Calculated properties

Compound & Symmetry & Functional & Average atomic basin volume of barium from Bader analysis [Å^3] & Average atomic basin volume of titanium from Bader analysis [Å^3] & Average atomic basin volume of sulfur from Bader analysis [Å^3] \\
\hline
BaTiS$_3$ & No. 11 & r2SCAN+rVV10 & 26.5 & 9.4 & 28.4 \\